Computed values

Within r²SCAN with HSE06 band edges, the point defect F$_{\mathrm{O}}$ in SrZnO$_2$ [Pnma] (site 4c at 0.26 0.25 0.46) is found to have a number of unpaired electrons in the +1 charge state of 0.00, a number of unpaired electrons in the 0 charge state of 1 and a number of unpaired electrons in the -1 charge state of 0.00.

The point defect Fe$_{\mathrm{Mg}}$ in MgHgS$_2$ [P3m1] was studied in r²SCAN with HSE06 band edges, where its number of unpaired electrons in the +1 charge state equals 5 and its number of unpaired electrons in the 0 charge state equals 4.